Computed values

* gaseous GeH2F⁻, singlet, anion of: fluorogermyl radical: ωB97X-D3(BJ) harmonic wave number ν̃ of vibration 1 of 6 in order of increasing energy 513 cm⁻¹, harmonic wave number ν̃ of vibration 2 of 6 in order of increasing energy 675 cm⁻¹, harmonic wave number ν̃ of vibration 3 of 6 in order of increasing energy 724 cm⁻¹, harmonic wave number ν̃ of vibration 4 of 6 in order of increasing energy 902 cm⁻¹, harmonic wave number ν̃ of vibration 5 of 6 in order of increasing energy 1752 cm⁻¹, harmonic wave number ν̃ of vibration 6 of 6 in order of increasing energy 1757 cm⁻¹
* amorphous InGaZnO4, O atom (bonded to 2 Ga and 1 Zn; 2.63 Å from the defect) at an O vacancy holding two H (charge 0; as two H on metals; the missing O was bonded to 2 Ga and 1 Zn; nearest metals Ga at 1.7 Å, Ga at 1.9 Å, Zn at 2.0 Å, Zn at 3.8 Å and In at 3.9 Å): r²SCAN (remark: not checked against measurements; a learned potential made the glass; with the core hole its sign may differ) O 1s binding energy shift in the initial-state approximation, relative to the O mean in the pristine film 0.06 eV, initial-state chemical shift of the O 1s XPS binding energy from the same atom's defect-free value 0.01 eV
* La2Si2O7 with an amorphous structure, reaction La-O + H2O → La-OH + H-O of one molecule with one La-O bond, single representative site, r(La–O) = 2.43 Å, 8 O on the attacked La, 1 Si + 2 La on the leaving O, angles to the bond 108°/157°: transition-state theory on r2SCAN+rVV10 (remark: not checked against measurements; a learned potential made the glass; other bonds change too; may be several orders of magnitude too high; the search is unsure in glasses with a metal; rough, as the saddle's unstable mode wasn't resolved; no tunnelling or back reaction) base-10 logarithm of the unimolecular rate constant in s⁻¹ for reaction of the pre-reactive complex at 25 °C 10.4, log10 of the rate in s⁻¹, normalized per bond, at the equilibrium gas loading for 1 bar and 25 °C 1.5
* Ti-doped polar orthorhombic HfO2 (Pca2₁) with Ti on 18.8% of cation sites, zero pressure, one Hf26Ti6O64 SQS: r2SCAN+rVV10 average Born effective charge of Ti 5.23 e, average Born effective charge of Hf 5.28 e, average Born effective charge of O -2.63 e